Calculated properties

the fragmentation of surface-bound Mo(HN(CH3)2)(NH2) into Mo(NH2) and HN(CH3)2 adsorbates on Mo/N-terminated beta-Mo2N(001) was studied in optB88-vdW//rev-vdW-DF2 (remark: this method puts whole depositions too far uphill), where its reaction energy relative to isolated adsorbed species, without coadsorbate interactions equals 0.12 eV.

the reaction CpH* → (Cp)* + H* on Al-terminated θ-CuAl2(001) was studied in optB88-vdW//rev-vdW-DF2 (remark: not checked against measurements), where its reaction energy relative to isolated adsorbed species, without coadsorbate interactions equals 0.39 eV.

Within PBEsol, polar orthorhombic ZrO2 (space group Pca2_1) with 6.25% of the cations replaced by Gd and 3.12% of the anions replaced by F (stress-free, one quasi-random Zr30Gd2O62F2 cell, single domain, axis 1 the long one and 3 along the polarization as counted from fluorite) (remark: not checked against measurements) is found to have a piezoelectric strain coefficient d33 of -2.4 pm/V, a piezoelectric strain coefficient d31 of -2.4 pm/V, a piezoelectric strain coefficient d32 of -2.7 pm/V, a piezoelectric strain coefficient d15 of -3.0 pm/V, a piezoelectric strain coefficient d24 of 10.4 pm/V and a d33,f with in-plane substrate clamping, along c of -4.10 pm/V.

the H-transfer step from adsorbed CH3C(C)CH3 to the Mo(110) surface, CH3C(C)CH3* → CH3C(C)CH2* + H* was studied in r2SCAN+rVV10//rev-vdW-DF2 (remark: the same calculation in rev-vdW-DF2 missed its lab check), where its Ea from the adsorbed reactant equals 0.37 eV.

Within rev-vdW-DF2, SiBr2I2* → SiBr2I* + I* on the Si-terminated tetragonal MoSi2(112) surface (remark: this method missed its lab check) is found to have a transition-state energy relative to the gas-phase reactant of -1.29 eV.

Within DLPNO-CCSD(T)/CBS//B3LYP-D4 plus ωB97M-V/SMD solvation, the Si–Si bond-breaking reaction of Si(SiH3)(OH)2-SiH3, a cluster model for silicon, with HF plus HCl in water (3 further explicit waters, etchant at 1 mol/L, its parts already together, associative path) (remark: this method missed its lab check) is found to have a maximum Gibbs energy rise from the reactants or any minimum to a later transition state at 25 °C of 90.1 kJ mol⁻¹ and a decadic logarithm of the Eyring–Polanyi rate per bond in s⁻¹ at 25 °C with the pre-formed etchant complex at 1 mol dm⁻³ of -3.0.

an isolated pair of neutral S and Au atoms (lowest electronic state found, the interaction energy over the bare nuclei's repulsion) was studied in scalar-relativistic r2SCAN (remark: not checked against measurements), where its screening function φ(0.7 Å) equals 0.0227, its screening function φ(0.8 Å) equals 0.0157, its screening function φ(0.9 Å) equals 0.0107, its screening function φ(1 Å) equals 0.00731, its screening function φ(1.1 Å) equals 0.00497 and its screening function φ(1.2 Å) equals 0.00335.

[MoCl(OH)3(H2O)2] in water (distorted octahedral, triplet) was studied in B3LYP-D4/C-PCM with no outer waters, where its highest harmonic vibrational frequency equals 3824 cm^-1.

the gas-phase reaction WHF5 → WF4 + HF was studied in ωB97M(2)//PBE0-D3(BJ) (remark: not checked against measurements), where its ΔH_298K for the reaction equals 82.0 kJ mol⁻¹.

Within r2SCAN, an In atom (bonded to 6 O at 2.07 to 2.42 Å) in amorphous In-Ga-Zn-O (In:Ga:Zn = 2:1:1) (defect-free, quenched sample 6) (remark: such values missed their lab check, which had only other elements; a learned potential made the glass) is found to have a nuclear quadrupole interaction constant C_Q(¹¹⁵In) of 309 MHz and a quadrupolar asymmetry of 0.35.

Within RPBE//rev-vdW-DF2, HCOOH* → COOH* + H* on Rh(111) precovered with 6.0 Cl/nm² (1.01 nm² cell) (remark: the clean surface's value is doubtful) is found to have a change in apparent activation energy relative to the clean surface, both measured from the gas phase of 0.27 eV.

Within PBE0-D3(BJ), the gas-phase reaction ReCp(CO)2(NCMe) → ReCp(CO)(NCMe) + CO (NCMe: acetonitrile) (remark: not checked against measurements; a ground state's spin is unsure) is found to have an enthalpy of bond dissociation at 298 K of 295.2 kJ mol⁻¹ and an entropy of reaction at 298 K and 1 bar of 158 J/(mol K).

Within rev-vdW-DF2, solid Ti(C8H13O3)2(OiPr)2 (C8H13O3 has SMILES CC([O-])=CC(=O)OC(C)(C)C) (molecular crystal, space group C2/c, 2 formula units per primitive cell, hypothetical packing copied from the Zr analogue, an ordered model of a disordered crystal) is found to have a density of 1.224 g cm⁻³ and a length of the unique-axis lattice vector of 14.822 Å.

Within HSE06, an N atom (bonded to 3 Si at 1.71 to 1.83 Å; 3.4 Å from the defect's centre; 0.4 Å into the amorphous SiO2 from the interface) at a Si dangling bond (backed by three Si) (charge -1; 1.0 Å into the Si from the interface) in a stack of nitrided SiO2/Si(001) (remark: one small model of the interface) is found to have a ground-state N partial charge from intrinsic atomic orbitals of -1.10 e.

Se_N at the (111) intrinsic stacking fault in AlN [#216] (charge +1) was studied in r2SCAN (VASP), where its QTAIM charge of Se in the site adjacent to the fault plane equals -1.6 e, its closest selenium–aluminum contact at the position nearest the plane of the fault equals 2.270 Å, its off-site shift Δr(Se) at the site closest to the fault equals 0.03 Å, its net atomic charge of Se from Bader analysis, far from the fault equals -1.6 e, its shortest Se–Al bond length far from the fault equals 2.267 Å and its Se off-site displacement (far from the fault plane) equals 0.02 Å.

wurtzite AlN with Zn on 8.33% of the cation sites and Ti on 8.33% of the cation sites ((0001) film at +2% biaxial strain, one quasi-random Al40Zn4Ti4N48 cell, single domain) was studied in r2SCAN+rVV10 (remark: not checked against measurements), where its e33 equals 2.24 C m⁻², its e31 equals -0.46 C m⁻², its e15 equals -0.14 C m⁻² and its effective thin-film piezoelectric coefficient e31,f equals -1.39 C m⁻².

Within PBEsol + dilute-defect thermodynamics, Al on Li's site paired with interstitial Li in Al3Li [Pm-3m] (lowest such form found) (remark: not checked against measurements) is found to have an effective defect formation energy E_f,eff from the local Arrhenius slope of concentration at 300 °C, stoichiometric compound of 2.17 eV, an apparent defect formation energy at 300 °C, 0.2 at.% excess Al of 2.15 eV and an apparent defect formation energy at 300 °C, 0.2 at.% excess Li of 2.19 eV.

Within r2SCAN, an O atom (bonded to 2 In and 1 Ga at 1.90 to 2.11 Å) in amorphous In-Ga-Zn-O (In:Ga:Zn = 4:2:3) (defect-free, quenched sample 1) (remark: such values missed their lab check; a learned potential made the glass) is found to have a ¹⁷O C_Q of 5.11 MHz and a quadrupolar asymmetry of 0.24.

Within ωB97M-V//PBE0-D3(BJ), the gas-phase reaction Mg(OMe)2 + H2O → Mg(OH)(OMe) + MeOH (remark: not checked against measurements) is found to have a ΔH_298K for the reaction of -0.9 kJ mol⁻¹, a G(products) − G(reactants) at 298 K and 1 bar of -12 kJ mol⁻¹, a G(products) − G(reactants) at 500 K and 1 bar of -21 kJ mol⁻¹ and a G(products) − G(reactants) at 700 K and 1 bar of -31 kJ mol⁻¹.

Within rev-vdW-DF2//r2SCAN+rVV10, the reaction BCl3 → BCl2* + Cl* (dissociative adsorption) on bare Cu(111) facet (0.88 nm² cell) (remark: r2SCAN+rVV10 missed its lab check on barriers) is found to have an energy barrier measured from the adsorbed state of 0.17 eV, an ETS − E(separated reactants) of -0.16 eV, an activation energy for the back reaction of 0.36 eV and an overall kinetic barrier (largest cumulative energy climb between any state and a later one) of 0.17 eV.

Within B2GP-PLYP-D3(BJ)//ωB97X-D3(BJ), the gas-phase dissociative electron attachment e⁻ + NiCpH → NiCp + H⁻ (remark: not checked against measurements) is found to have a thermodynamic threshold (T = 0 K) of 1.67 eV.

the dissociative (e, 2e) ionisation of an isolated Mn(allyl) molecule into allyl⁺ and atomic manganese was studied in ωB97M-V//ωB97X-D3(BJ) (remark: not checked against measurements), where its thermodynamic threshold (T = 0 K) equals 8.88 eV.

An O atom (bonded to 1 In and 2 Ga; 2.70 Å from the defect) at an O vacancy holding one H (charge +1; as H on metal; the missing O was bonded to 2 In and 2 Ga; nearest metals In at 2.0 Å, Ga at 2.3 Å, In at 2.3 Å, Ga at 2.4 Å and In at 2.9 Å) in amorphous In-Ga-Zn-O (In:Ga:Zn = 3:2:1) was studied in r2SCAN (remark: such values missed their lab check; a learned potential made the glass; the sign means little, as η is near 1), where its ¹⁷O C_Q equals 4.75 MHz and its quadrupolar asymmetry equals 0.99.

gaseous CoS2 (name: cobalt disulfide) was studied in ωB97M-V//ωB97X-D3(BJ) (remark: the doublet is spin-contaminated, so the true gap may differ much; a ground state's spin is unsure), where its electronic spin-splitting energy, E(S = 1/2) − E(S = 5/2) equals -0.06 eV.